DFT (PBEsol) predicts that a 3-atom Mo cluster on Si(100)-(2×1), with one Cl on each dimer atom (lowest form found, including any reaction with the surface) (remark: the same calculation in r2SCAN+rVV10 missed its lab check; it reacts with the surface, and a lower structure may well be missing) has a formation energy per atom relative to the bulk metal of 1.57 eV and a mean adsorption energy per atom relative to free atoms (positive = exothermic) of 5.55 eV.
r2SCAN+rVV10 gives a 4-atom Cu cluster on TiN(111), with a full layer of O in the places of the next N, and H on one O in three (lowest form found, unreacted with the surface) (remark: this method missed its lab check; an idealized termination) a formation energy per atom relative to the bulk metal of 1.76 eV, a mean adsorption energy per atom relative to free atoms (positive = exothermic) of 2.37 eV and a ΔE of fission into supported clusters of size 2 and 2 of 1.76 eV.
r2SCAN+rVV10 predicts that the Rh_4 cluster on α-cristobalite SiO2(101) with 4.9 Si-CH3 groups per nm² (lowest form found, unreacted with the surface) (remark: this method missed its lab check; rests on an intact structure that is metastable against reacting with the surface) has a formation energy per atom relative to the bulk metal of 2.99 eV, a mean adsorption energy per atom relative to free atoms (positive = exothermic) of 2.80 eV and a ΔE of fission into supported clusters of size 2 and 2 of 3.54 eV.
r2SCAN+rVV10 predicts that a 2-atom Rh cluster on chlorinated monoclinic HfO2(-111), with 2.3 terminal Cl and 6.9 bridging Cl per nm² (lowest form found, including any reaction with the surface) (remark: this method missed its lab check; an atom lies within the surface; it reacts with the surface, and a lower structure may well be missing) has a formation energy per atom relative to the bulk metal of 2.03 eV and a mean adsorption energy per atom relative to free atoms (positive = exothermic) of 3.75 eV.
rev-vdW-DF2 predicts that a 5-atom Ta cluster on a free monolayer of MoS2, with one top S in 16 missing (lowest form found, unreacted with the surface) (remark: the same calculation in r2SCAN+rVV10 missed its lab check; rests on an intact structure that is metastable against reacting with the surface) has a formation energy per atom relative to the bulk metal of 2.20 eV and a mean adsorption energy per atom relative to free atoms (positive = exothermic) of 6.06 eV.
r2SCAN+rVV10 predicts that Rh_6 on Ru(0001)-(2×2)-O (0.25 ML, hcp sites) (lowest form found, unreacted with the surface) (remark: this method missed its lab check; a larger cell may hold a lower, longer shape; rests on an intact structure that is metastable against reacting with the surface; the slab's magnetism may be an artefact) has a formation energy per atom relative to the bulk metal of 1.00 eV, a mean adsorption energy per atom relative to free atoms (positive = exothermic) of 4.79 eV, a ΔE of fission into supported clusters of size 4 and 2 of 1.53 eV and a ΔE of fission into supported clusters of size 3 and 3 of 1.13 eV.